| Compound | Space group | Functional | Volume [Å3/atom] |
|---|---|---|---|
| RhNiSi4 | R-3m | OFR2 | 14.0 |